Crystal, System, Method, Remark, ²⁵Mg Fermi contact term a_iso [MHz], b(²⁵Mg) = (A∥ − a)/2 [MHz]
B1 magnesium oxide, "Pd_Mg center, charge +1, spin 1/2, about D4h symmetry, nucleus: Mg with 6 O at 2.07 to 2.20 Å, 4.24 Å from the atom with the most spin, mean of 4 alike", PBEsol on HSE06 geometries, the isotropic part lacks core polarization, -0.70, -0.11